DFT results

Zr2O (P42/mnm, #136) was studied in WC, where its density of states N(E) averaged over approximately E_F ± 0.2 eV equals 0.520 states/eV per atom.

Within rVV10, C4H6S (C2/c, #15) is found to have a formation energy of -0.02 eV/atom.

Within TASK, ordered Ge3Sn0.5Si1.5C3 (Pm, #6) (+2% biaxial strain in the (001) plane) is found to have a m_e* of 0.25 mₑ.

WAs2 (I4/mcm, #140) was studied in PBEsol, where its density of states N(E) averaged over approximately E_F ± 0.2 eV equals 0.581 states/eV per atom, its VRH shear modulus G equals 81.59 GPa, its VRH Young's modulus equals 211.9 GPa, its c11 equals 302.9 GPa, its c12 equals 83.45 GPa and its c13 equals 136.8 GPa.